Computed values

| crystal | space group | case | functional | remark | result |
|---|---|---|---|---|---|
| rhombohedral Y2TlGaO6 | R3, rhombohedral | - | MACE-MPA-0 (machine-learned potential) | - | shear modulus (Hill average) 48.15 GPa; Young's modulus (Hill average) 129.3 GPa; elastic constant C11 231.0 GPa; elastic constant C12 123.4 GPa; elastic constant C13 96.37 GPa; elastic constant C33 168.6 GPa |
| monoclinic GeSi3O8 | C2, monoclinic | -1.5% uniaxial deformation along [010] | GLLB-SC | - | mean electron mass 0.68 electron masses |
| rhombohedral TiRuO3 | R3c, rhombohedral | at 7.5 GPa | GLLB-SC | - | hole mass (harmonic mean over directions) 1.196 m_e |
| CuInGeS4 | I-4 | +2.4% biaxial strain in the (001) plane, other dimensions held | DFT (PBE) | doubtful | hole mass (harmonic mean over directions) 1.364 m_e |
| tetragonal lanthanum aluminum germanide (LaAlGe) | I41md, tetragonal | - | DFT (PBEsol) | doubtful | density of states within about 0.2 eV of the Fermi level 0.226 states/eV per atom |
| monoclinic Li2TaNbO6 | C2, monoclinic | (100)-plane biaxial strain: +2% | r2SCAN meta-GGA | - | longest distance from Li to its first shell of neighbours 2.091 Å; strain normal to the (100) plane -0.039 % |
| hexagonal Co4TiGe | P-6m2, hexagonal | - | MACE-MPA-0 (machine-learned potential) | without LO-TO splitting | top optical phonon 270 cm⁻¹ |
| HfPt5 | F-43m | at 10 GPa | PW91 | - | theoretical band gap 0.00 eV |